Computed values

We ran DFT-r2SCAN on Zn6SiCl16 in I-43m, No. 217 and found that its net moment is 0.00 μB per atom.

We ran DFT-r2SCAN on Sr10As2Se7 in Pnnm, No. 58 and found that its net moment is 0.00 μB per atom.

When Mg8Te7S in P-43m, No. 215 is calculated with r²SCAN+rVV10, the net moment is 0.00 μB per atom.

We ran r²SCAN+rVV10 on CsGa3Te4 in Pbam, No. 55 and found that its net moment is 0.00 μB per atom.

When Ca2Sn2SeS3 in I4/mmm, No. 139 is calculated with r²SCAN+rVV10, the net moment is 0.00 μB per atom.

When Ga7AlSb8 in F-43m is calculated with r²SCAN+rVV10, the net moment is 0.00 μB per atom.

When NaZn2BeGaSe5 in P212121, No. 19 is calculated with DFT-r2SCAN, the net moment is 0.00 μB per atom.

When ScH2Br in P21/m, No. 11 is calculated with DFT-r2SCAN, the net moment is 0.00 μB per atom.

When Ba2Ca(BO3)2 in C2/m, No. 12 is calculated with PBE0, the net moment is 0.00 μB per atom.

We ran DFT-r2SCAN on MgGa3Te4 in P-3m1, No. 164 and found that its net moment is 0.00 μB per atom.

When Mn5GaB2 in I4/mcm, No. 140 is calculated with DFT-r2SCAN, the net moment is 1.29 μB per atom.

When La3PdGa in Cmmm, No. 65 is calculated with DFT-r2SCAN, the net moment is 0.00 μB per atom.

When Nb2ZnN in Cmcm is calculated with DFT-r2SCAN, the net moment is 0.00 μB per atom.

When NiRh2Zn in Fm-3m, No. 225 is calculated with DFT-r2SCAN, the net moment is 0.57 μB per atom.

We ran DFT-r2SCAN on HfZnAsN in Pmmn, No. 59 and found that its net moment is 0.00 μB per atom.

We ran DFT-r2SCAN on Ni9Pt in P4/m, No. 83 and found that its net moment is 0.72 μB per atom.

We ran DFT-r2SCAN on PdAg3 in I4/mmm, No. 139 and found that its net moment is 0.00 μB per atom.

We ran r²SCAN+rVV10 on Ga14Se19 in C2 and found that its net moment is 0.00 μB per atom.

We ran DFT-r2SCAN on BaSb2 in P21/m, No. 11 and found that its net moment is 0.00 μB per atom.

When BeSiN2 in P212121 is calculated with DFT-HSE06, the net moment is 0.00 μB per atom.

We ran DFT-r2SCAN on CaAg3HfTa3O12 in R3c, No. 161 and found that its net moment is 0.00 μB per atom.

When BaAgAsS3 in P213, No. 198 is calculated with DFT-r2SCAN, the net moment is 0.00 μB per atom.

When LaY(BO3)2 in R-3 is calculated with DFT-r2SCAN, the net moment is 0.00 μB per atom.

We ran DFT-r2SCAN on FeRh3Al4 in P4/mmm, No. 123 (remark: the magnetic order is undecided) and found that its net moment is 0.07 μB per atom.

We ran DFT-r2SCAN on SiO(SO4) in P212121 and found that its net moment is 0.00 μB per atom.

We ran r²SCAN+rVV10 on zinc diiodide in Fdd2, No. 43 and found that its net moment is 0.00 μB per atom.

We ran DFT-r2SCAN on TlYO2 in R-3m, No. 166 and found that its net moment is 0.00 μB per atom.

We ran DFT-r2SCAN on NaAl2O2N in P63/mmc, No. 194 and found that its net moment is 0.00 μB per atom.

We ran DFT-r2SCAN on Pb4TiO6 in Cc, No. 9 and found that its net moment is 0.00 μB per atom.

We ran DFT-r2SCAN on RhIr3Si2 in P21/m and found that its net moment is 0.00 μB per atom.

We ran DFT-r2SCAN on Hf15IO32 in P1 and found that its net moment is 0.00 μB per atom.

We ran DFT-PBEsol on GaThO in Cmcm, No. 63 and found that its net moment is 0.00 μB per atom.